Mg4VO5 [C2/m], temperature: 300 / Boltzmann equation in r2SCAN+U / mean phonon Γ/ω (r2SCAN+U, 300 K): 0.7 % / wave-like tunneling fraction of the lattice thermal conductivity at 300 K from the Boltzmann transport equation with r2SCAN+U: 1.84 %